* Fe6GeSi in P4/mmm, Ru substituting for Fe (next to 8 Fe and 4 Ge), 1 in 24: optB88-vdW density of states N(E) averaged over approximately E$_F$ ± 0.4 eV 0.952 states/eV per atom, near-E$_F$ spin polarization -46.97 %, total spin moment per cell 48.35 μB, highest spin magnetic moment among all atomic sites 2.133 μB
* ZrNi2Ge3 in I4/mmm: SOGGA density of states N(E) averaged over approximately E$_F$ ± 0.4 eV 0.416 states/eV per atom
* NbGe$_2$ (niobium digermanide) in P3$_2$12, No. 153, germanium-site magnesium (Mg$_{\mathrm{Ge}}$), 1 in every 18 substituted: DFT-HSE06 density of states N(E) averaged over approximately E$_F$ ± 0.4 eV 0.269 states/eV per atom
* Au2 Bi1 In3 Pd10 in Pmmm, No. 47: MGGAC (remark: doubtful) density of states N(E) averaged over approximately E$_F$ ± 0.4 eV 0.282 states/eV per atom
* Al4 Ir1 Ni1 Rh2 in R-3m, No. 166: vdW-DF-cx density of states N(E) averaged over approximately E$_F$ ± 0.4 eV 0.479 states/eV per atom
* ordered CoSi$_{0.75}$Ge$_{0.25}$ in Cm, No. 8: DFT-PBEsol density of states N(E) averaged over approximately E$_F$ ± 0.4 eV 0.581 states/eV per atom, enthalpy of mixing ΔH$_{mix}$ from the C2/m end members CoGe and CoSi 7.281 meV per atom
* Ni3 Sc2 Sn2 in R3m, No. 160, neutral nickel-site vacancy (V$_{\mathrm{Ni}}$) (8-fold site), 28-atom supercell: DFT-r2SCAN density of states N(E) averaged over approximately E$_F$ ± 0.4 eV 0.653 states/eV per atom
* Nb1 Sn1 Ti2 in P4/mmm, No. 123, neutral niobium-site vacancy (V$_{\mathrm{Nb}}$), 32-atom supercell: DFT-HSE06 density of states N(E) averaged over approximately E$_F$ ± 0.4 eV 0.660 states/eV per atom
* Mn3 Ti2 W1 in P4/mmm, No. 123, neutral antisite tungsten on the manganese sublattice (W$_{\mathrm{Mn}}$) (8-fold site), 24-atom supercell: AM05 density of states N(E) averaged over approximately E$_F$ ± 0.4 eV 0.714 states/eV per atom, near-E$_F$ spin polarization -12.41 %, total spin moment per cell 2.184 μB, highest spin magnetic moment among all atomic sites 0.736 μB
* Ag1 Au1 In1 in I4mm, No. 107: v2-sregTM density of states N(E) averaged over approximately E$_F$ ± 0.4 eV 0.326 states/eV per atom
* Ag2 In1 Sr5 in Fmmm, No. 69: DFT-PBEsol density of states N(E) averaged over approximately E$_F$ ± 0.4 eV 0.806 states/eV per atom
* Al2 Ga2 Yb1 in I4/mmm, No. 139, neutral nitrogen interstitial defect (N$_{\mathrm{i}}$), 25-atom supercell: DFT-r2SCAN (remark: doubtful) density of states N(E) averaged over approximately E$_F$ ± 0.4 eV 1.267 states/eV per atom
* Pt (platinum) in I4/mmm, No. 139, substitutional lutetium atom (Lu$_{\mathrm{Pt}}$), 1 in every 36 substituted: DFT-r2SCAN density of states N(E) averaged over approximately E$_F$ ± 0.4 eV 1.328 states/eV per atom
* Au3F8 in P21/c, O substituting for F (site 1 of 4), 3.12% O: r2SCAN+D3(BJ) density of states N(E) averaged over approximately E$_F$ ± 0.4 eV 0.238 states/eV per atom
* In1 Ir4 Ti3 in P4/mmm, No. 123: HSEsol density of states N(E) averaged over approximately E$_F$ ± 0.4 eV 0.379 states/eV per atom
* In3 Te1 in R-3m, No. 166: DFT-PBEsol density of states N(E) averaged over approximately E$_F$ ± 0.4 eV 0.416 states/eV per atom
* C1 Ge4 Sn1 in I-4m2, No. 119, germanium-site arsenic (As$_{\mathrm{Ge}}$) (next to 2 Ge and 2 Sn), 1 in every 20 substituted: r2SCAN+D3(BJ) density of states N(E) averaged over approximately E$_F$ ± 0.4 eV 0.158 states/eV per atom
* Ag1 Ga1 Pd1 Pt1 in P4mm, No. 99, gallium-site tin (Sn$_{\mathrm{Ga}}$), 1 in every 8 substituted: DFT-PBEsol density of states N(E) averaged over approximately E$_F$ ± 0.4 eV 0.278 states/eV per atom
* Mo1 Ta1 W4 in P2$_1$/m, No. 11: r2SCAN-L density of states N(E) averaged over approximately E$_F$ ± 0.4 eV 0.410 states/eV per atom
* Al6 Au2 Ba2 Si3 in I4mm, No. 107, neutral silicon-site vacancy (V$_{\mathrm{Si}}$) (site 2 of 3), 26-atom supercell: r2SCAN+SOC density of states N(E) averaged over approximately E$_F$ ± 0.4 eV 0.261 states/eV per atom
* TiNbGe in P4/nmm, Sc substituting for Ti, 1 in 8: HSE12 density of states N(E) averaged over approximately E$_F$ ± 0.4 eV 0.464 states/eV per atom
* Mo1 S4 V1, neutral sulfur-site vacancy (v$_{\mathrm{S}}$) (next to 1 Mo and 2 V) in a sheet, 36-atom supercell: DFT-PBEsol density of states N(E) averaged over approximately E$_F$ ± 0.4 eV 0.430 states/eV per atom
* MoB (molybdenum monoboride) in Pnma, No. 62: optB88-vdW density of states N(E) averaged over approximately E$_F$ ± 0.4 eV 0.548 states/eV per atom
* C1 Mo2 N3 Ti2 in P3m1, No. 156: DFT (LDA) density of states N(E) averaged over approximately E$_F$ ± 0.4 eV 0.447 states/eV per atom, highest spin magnetic moment among all atomic sites 0.000 μB
* Y2Ir4CuP3 in P-4m2: DFT-HSE06 density of states N(E) averaged over approximately E$_F$ ± 0.4 eV 0.221 states/eV per atom
* MnP-type WP in Pnma: AM05 density of states N(E) averaged over approximately E$_F$ ± 0.4 eV 0.469 states/eV per atom
* CaCu2P2 in I4/mmm, As substituting for P, 1 in 18: DFT-HSE06 density of states N(E) averaged over approximately E$_F$ ± 0.4 eV 0.156 states/eV per atom
* Lu4PdAuCu2 in Pm: LDA (VWN) density of states N(E) averaged over approximately E$_F$ ± 0.4 eV 0.659 states/eV per atom
* Ba4Ca4Zn3Cd in Cm: vdW-DF-C09 density of states N(E) averaged over approximately E$_F$ ± 0.4 eV 0.921 states/eV per atom
* Zr5Rh2Pt in Fmmm, Ag substituting for Rh, 1 in 8: r2SCAN+rVV10 density of states N(E) averaged over approximately E$_F$ ± 0.4 eV 1.018 states/eV per atom
* Al4 Mo2 Nb1 Pt4 in Cm, No. 8, neutral molybdenum-site vacancy (V$_{\mathrm{Mo}}$) (next to 6 Al and 6 Pt), 33-atom supercell: vdW-DF3-opt1 (remark: doubtful: the average over energy may be far from the value at the Fermi level itself, and can even change the other way) density of states N(E) averaged over approximately E$_F$ ± 0.4 eV 0.567 states/eV per atom
* Ca3 Cu2 Sb4 Zn2 in P-3m1, No. 164, neutral copper-site vacancy (V$_{\mathrm{Cu}}$), 44-atom supercell: HSE03 density of states N(E) averaged over approximately E$_F$ ± 0.4 eV 0.092 states/eV per atom